compound; symmetry; system; functional; remark; mean of the two principal surface stresses (tension positive) [N/m]
MnYSi; P4/nmm; (0 0 1) surface, Y termination above Si; DFT (r2SCAN); -; 1.4
KErTe2; R-3m; (10-14) surface, ending in Te over KEr; r²SCAN+rVV10; 4f levels left out; 0.4